DFT results

compound	system	functional	remark	principal ¹⁷⁷Hf hyperfine value (smallest in size) [MHz]	principal ¹⁷⁷Hf hyperfine value (middle in size) [MHz]	principal ¹⁷⁷Hf hyperfine value (largest in size) [MHz]
monoclinic HfO<sub>2</sub>	manganese-for-hafnium substitution, charge -1, spin 2, about C1 symmetry, nucleus: Hf with 7 O at 2.04 to 2.25 Å, 3.1 Å from the atom with the most spin	HSE	hardly checked against measurements for such a metal; the isotropic part lacks core polarization	4.31	4.72	5.39